HSE06+D3(BJ) gives ordered K$_{2}$Se$_{1.5}$S$_{1.5}$ [P1, no. 1] (remark: doubtful: it includes the strain energy of another functional's geometry) a ΔH$_{mix}$ relative to K$_{2}$S$_{3}$ (Cmc21) and K$_{2}$Se$_{3}$ (Cmc21) of 29.09 meV/atom.